formula  system  method  remark  I<sub>IR</sub> per cell (E ⊥ surface) [km/mol]
otherwise H-covered Si(110)  band of the Si-H stretch of SiH bonded to Ge and two Si (one mode per cell) at the reacting site after the step SiH2Cl2(g) → SiH2Cl* + Cl* (at two bonded surface atoms (bare Si and bare Ge)), 1.3 nm² cell  PBEsol  not checked against measurements; the product may have lower forms  3.7
diamond(111), with one H on each top C atom  band of the skeletal bend at N bonded to two C and Hf (mixed with the skeletal bend at Hf bonded to C and three N; symmetric Hf-N stretch of N bonded to two C and Hf; one mode per cell) at the reacting site after the step C-H* + Hf(NMe2)4 → C-Hf(NMe2)3* + HNMe2, 0.9 nm² cell  PBEsol  not checked against measurements; the product may have lower forms  0.4
low-cristobalite SiO<sub>2</sub>(101) (single-silanol coverage: 4.9 nm⁻²)  band of the O-H stretch of weakly hydrogen-bonded OH bonded to Si (one mode per cell) at the reacting site before the step O-SiH2I* + H2O → O-SiH2(OH)* + HI (earlier: SiH2I2 binds at O-H and loses I as HI), 1.6 nm² per periodic cell  PBEsol  not checked against measurements  180
clean Rh(111) surface  band of the skeletal bend at C bonded to Ni, O and Rh (mixed with the antisymmetric Ni-C stretch of C bonded to Ni, O and Rh; the lower in wavenumber of 2 such; one mode per cell) at the reacting site after the step Ni(CO)4 → Ni(CO)3* + CO*, 1.0 nm² per periodic cell  r2SCAN+rVV10  not checked against measurements; the product may have lower forms  0.0